{"formula": "O vacancy with 2 La in place of 2 Hf beside it near the interface of monoclinic HfO2(001) on amorphous SiO2", "case": "m-HfO2 side of interface 1, defect-interface separation 0.7 Å", "xc": "HISS", "remark": "one site in one model; shallow levels aren't counted", "q_stable at E_F = E_VBM of monoclinic HfO2 [e]": 2, "stable charge with the Fermi level at the CBM of monoclinic HfO2 [e]": -2}